First-principles data

Q: What does DFT (r2SCAN) give for Ca3Ni4Si2 (C2/m)?
A: The average net Bader charge per Ca atom is 1.33 e, the average net Bader charge per Ni atom is -0.81 e and the average net Bader charge per Si atom is -0.38 e.

Task: estimate the DFT (r2SCAN) result for Ni3Pt (Pmmn).
Answer: average net Bader charge per Ni atom 0.22 e and average net Bader charge per Pt atom -0.67 e

Task: estimate the DFT (r2SCAN) result for Sc2AlN (C2/c).
Answer: average net Bader charge per Sc atom 1.58 e, average net Bader charge per Al atom -1.19 e and average net Bader charge per N atom -1.98 e

Q: What does r²SCAN+rVV10 give for Ta2MoS6 (Cm)?
A: The average net Bader charge per Ta atom is 1.88 e, the average net Bader charge per Mo atom is 1.29 e and the average net Bader charge per S atom is -0.84 e.

Q: What does DFT (r2SCAN) give for Sc4NiPdCu2 (R-3m)?
A: The average net Bader charge per Sc atom is 1.52 e, the average net Bader charge per Ni atom is -1.70 e, the average net Bader charge per Pd atom is -1.81 e and the average net Bader charge per Cu atom is -1.28 e.

Q: What does r²SCAN+rVV10 give for Fr2SeI4 (I4/mmm)?
A: The average net Bader charge per Fr atom is 0.83 e, the average net Bader charge per Se atom is 0.08 e and the average net Bader charge per I atom is -0.44 e.

Task: estimate the DFT (r2SCAN) result for Sr2Ir3ZnGa4 (P-4m2).
Answer: average net Bader charge per Sr atom 1.40 e, average net Bader charge per Ir atom -1.36 e, average net Bader charge per Zn atom 0.06 e and average net Bader charge per Ga atom 0.31 e

Q: What does r²SCAN+rVV10 give for CsTlHfCl6 (P-31c)?
A: The average net Bader charge per Cs atom is 0.89 e, the average net Bader charge per Tl atom is 0.79 e, the average net Bader charge per Hf atom is 2.51 e and the average net Bader charge per Cl atom is -0.70 e.

Q: What does DFT (r2SCAN) give for CeIrGe3 (I4mm)?
A: The average net Bader charge per Ce atom is 1.58 e, the average net Bader charge per Ir atom is -1.27 e and the average net Bader charge per Ge atom is -0.10 e.

Q: What does r²SCAN+U give for Li2Fe(SO4)2 (P21/c)?
A: The average net Bader charge per Li atom is 0.91 e, the average net Bader charge per Fe atom is 1.59 e, the average net Bader charge per S atom is 4.11 e and the average net Bader charge per O atom is -1.45 e.

Task: estimate the DFT (r2SCAN) result for Hf2Zn3Al (P63/mmc).
Answer: average net Bader charge per Hf atom 1.05 e, average net Bader charge per Zn atom -0.86 e and average net Bader charge per Al atom 0.47 e

Q: What does DFT (r2SCAN) give for LaAg2InF8 (P2/m)?
A: The average net Bader charge per Ag atom is 0.81 e, the average net Bader charge per La atom is 2.37 e, the average net Bader charge per In atom is 2.22 e and the average net Bader charge per F atom is -0.78 e.

Task: estimate the DFT (r2SCAN) result for HfRhPdGa (F-43m).
Answer: average net Bader charge per Hf atom 1.77 e, average net Bader charge per Rh atom -1.13 e, average net Bader charge per Pd atom -0.88 e and average net Bader charge per Ga atom 0.25 e

Q: What does DFT (r2SCAN) give for Pd2Au6Bi (C2/m)?
A: The average net Bader charge per Pd atom is -0.04 e, the average net Bader charge per Au atom is -0.12 e and the average net Bader charge per Bi atom is 0.78 e.

Task: estimate the DFT (r2SCAN) result for AlTa7N8 (Fm-3m).
Answer: average net Bader charge per Al atom 2.53 e, average net Bader charge per Ta atom 1.90 e and average net Bader charge per N atom -1.98 e

Task: estimate the DFT (r2SCAN) result for La2Y2Rh3 (I213).
Answer: average net Bader charge per La atom 1.19 e, average net Bader charge per Y atom 1.59 e and average net Bader charge per Rh atom -1.85 e

Q: What does DFT (r2SCAN) give for ScPd9Cu2 (P4/mmm)?
A: The average net Bader charge per Sc atom is 1.67 e, the average net Bader charge per Pd atom is -0.25 e and the average net Bader charge per Cu atom is 0.31 e.

Q: What does DFT (r2SCAN) give for TiV2Ga (Cmcm)?
A: The average net Bader charge per Ti atom is 1.19 e, the average net Bader charge per V atom is 0.18 e and the average net Bader charge per Ga atom is -1.55 e.

Q: What does DFT (r2SCAN) give for Ca5Cu2N4 (P4/ncc)?
A: The average net Bader charge per Ca atom is 1.42 e, the average net Bader charge per Cu atom is 0.03 e and the average net Bader charge per N atom is -1.80 e.

Task: estimate the DFT (r2SCAN) result for Pu2Mo3Si4 (P21/c).
Answer: average net Bader charge per Pu atom 1.12 e, average net Bader charge per Mo atom 0.27 e and average net Bader charge per Si atom -0.76 e

Task: estimate the r²SCAN+U+rVV10 result for K2BaMnBr6 (P21/c).
Answer: average net Bader charge per K atom 0.85 e, average net Bader charge per Ba atom 1.55 e, average net Bader charge per Mn atom 1.38 e and average net Bader charge per Br atom -0.77 e

Q: What does DFT (r2SCAN) give for Ag2Zn3Al4 (P3m1)?
A: The average net Bader charge per Ag atom is -0.33 e, the average net Bader charge per Zn atom is -0.21 e and the average net Bader charge per Al atom is 0.32 e.

Task: estimate the DFT (r2SCAN) result for NbNi2Zn (Fm-3m).
Answer: average net Bader charge per Nb atom 1.19 e, average net Bader charge per Ni atom -0.61 e and average net Bader charge per Zn atom 0.03 e

Q: What does r²SCAN+U give for Cu2Cr2O7 (cuprous dichromate) (Fdd2)?
A: The average net Bader charge per Cu atom is 1.25 e, the average net Bader charge per Cr atom is 2.14 e and the average net Bader charge per O atom is -0.97 e.